DFT results

- hexagonal AlScSb2 in No. 186: MS0 (remark: doubtful: it includes the strain energy of another functional's geometry) ΔHf -0.38 eV per atom